Simulation summary

When a neutral V_Zn center in SrMg4Zn (space group Pmma, orthorhombic) (48-atom host supercell, chemical potentials taken from the elemental phases) is calculated with BEEF-vdW (remark: doubtful: it includes the strain energy of another functional's geometry), the defect formation energy is 0.74 eV. We ran r2SCAN+SOC on a neutral V_Ca center in CaMg2Rh (space group Pnma, orthorhombic) (32-atom host supercell, chemical potentials taken from the elemental phases) (remark: doubtful: it includes the strain energy of another functional's geometry) and found that its defect formation energy is 2.17 eV. When a neutral S_W center in NbWMoS6 (space group P3m1, trigonal) (36-atom host supercell, chemical potentials taken from the elemental phases) is calculated with r2SCAN+SOC (remark: doubtful: it includes the strain energy of another functional's geometry), the defect formation energy is 6.50 eV. We ran r2SCAN+SOC on a neutral In_Ga center in NaIn2GaF6 (space group Fm-3m, cubic) (40-atom host supercell, chemical potentials taken from the elemental phases) and found that its defect formation energy is 0.82 eV. We ran PBEsol on neutral antisite vanadium on the Ta sublattice in Ta2VW3 (space group P4/mmm, tetragonal) (24-atom host supercell, chemical potentials taken from the elemental phases) and found that its defect formation energy is 0.22 eV. When a neutral V_Se center (6-fold site) in Ca6YSe8 (space group Fm-3m, cubic) (30-atom host supercell, chemical potentials taken from the elemental phases) is calculated with PBEsol, the defect formation energy is 1.70 eV. When a neutral V_Se center in Rb5RhSeO2 (space group P4/mmm, tetragonal) (36-atom host supercell, chemical potentials taken from the elemental phases) is calculated with PBEsol, the defect formation energy is 3.73 eV. When a neutral Sn interstitial in SnMoTe4 (space group P-6m2) (24-atom cell, from the pure elements) is calculated with r2SCAN (remark: doubtful: it includes the strain energy of another functional's geometry), the defect formation energy is 0.32 eV.